When Bi12Mg36N11 [P4/mmm, No. 123] (gap: HSE06, wavelength: 365, period: 100, width: 30, height: 150) is calculated with Meep, on r²SCAN, the 365 nm extinction ratio as a wire-grid polarizer is 48.9 dB and the optical transmission through the wire-grid polarizer (WGP) at 365 nm is 60 %.
When OsP2RhSr [I-4m2, No. 119] is calculated with Meep, on r²SCAN, the 365 nm extinction ratio as a wire-grid polarizer is 21.9 dB and the optical transmission through the wire-grid polarizer (WGP) at 365 nm is 65 %.
When As7In8Sb [F-43m, No. 216] is calculated with Meep, on r²SCAN+rVV10, the 365 nm extinction ratio as a wire-grid polarizer is 23.9 dB and the optical transmission through the wire-grid polarizer (WGP) at 365 nm is 68 %.
We ran an index that was given by hand on RuSeTe [P2_13, No. 198] (gap: HSE06, wavelength: 365, period: 100, width: 30, height: 150) (remark: with an index that was given by hand) and found that its 365 nm extinction ratio as a wire-grid polarizer is 65.0 dB, its optical transmission through the wire-grid polarizer (WGP) at 365 nm is 58 %, its 365 nm refractive index (RI) of the film is 4.00 and its extinction coefficient k of the film at 365 nm is 2.41.
When N3NbRe4 [P-6m2, No. 187] is calculated with Meep, on r²SCAN, the 365 nm extinction ratio as a wire-grid polarizer is 49.2 dB and the optical transmission through the wire-grid polarizer (WGP) at 365 nm is 59 %.
We ran Meep, on r²SCAN+U with the gap of HSE06 on O2TeTi2 [I4/mmm, No. 139] and found that its 365 nm extinction ratio as a wire-grid polarizer is 27.7 dB and its optical transmission through the wire-grid polarizer (WGP) at 365 nm is 65 %.
When BRe3 [R-3c, No. 167] is calculated with Meep, on r²SCAN, the 365 nm extinction ratio as a wire-grid polarizer is 44.2 dB and the optical transmission through the wire-grid polarizer (WGP) at 365 nm is 62 %.
We ran Meep, on r²SCAN on TaAu [P4/nmm] and found that its 365 nm extinction ratio as a wire-grid polarizer is 33.8 dB and its optical transmission through the wire-grid polarizer (WGP) at 365 nm is 65 %.
We ran Meep, on r²SCAN+rVV10 with the gap of HSE06 on AgLi2Sb [F-43m, No. 216] and found that its 365 nm extinction ratio as a wire-grid polarizer is 52.0 dB and its optical transmission through the wire-grid polarizer (WGP) at 365 nm is 56 %.
When N3Re4Ti [P-6m2, No. 187] (gap: HSE06, wavelength: 365, period: 100, width: 27, height: 150) is calculated with Meep, on r²SCAN, the 365 nm extinction ratio as a wire-grid polarizer is 50.6 dB and the optical transmission through the wire-grid polarizer (WGP) at 365 nm is 66 %.
We ran Meep, on r²SCAN with the gap of HSE06 on NiP4Si3 [Pmc2_1, No. 26] and found that its 365 nm extinction ratio as a wire-grid polarizer is 47.1 dB and its optical transmission through the wire-grid polarizer (WGP) at 365 nm is 61 %.
When Li8Ag4BiSb3 [P-43m] is calculated with Meep, on r²SCAN+rVV10 with the gap of HSE06, the 365 nm extinction ratio as a wire-grid polarizer is 57.3 dB and the optical transmission through the wire-grid polarizer (WGP) at 365 nm is 56 %.
When Bi3IrO7 [Cmcm, No. 63] is calculated with Meep, on r²SCAN, the 365 nm extinction ratio as a wire-grid polarizer is 9.7 dB and the optical transmission through the wire-grid polarizer (WGP) at 365 nm is 77 %.
When GeSiW [P4/nmm, No. 129] (gap: HSE06, wavelength: 365, period: 100, width: 30, height: 150) is calculated with Meep, on PBEsol, the 365 nm extinction ratio as a wire-grid polarizer is 50.1 dB and the optical transmission through the wire-grid polarizer (WGP) at 365 nm is 56 %.
We ran Meep, on r²SCAN on MoAlGe [P3212] and found that its 365 nm extinction ratio as a wire-grid polarizer is 52.9 dB and its optical transmission through the wire-grid polarizer (WGP) at 365 nm is 59 %.
When Bi5O12Sn2 [C2/m, No. 12] is calculated with Meep, on r²SCAN, the 365 nm extinction ratio as a wire-grid polarizer is 4.5 dB and the optical transmission through the wire-grid polarizer (WGP) at 365 nm is 88 %.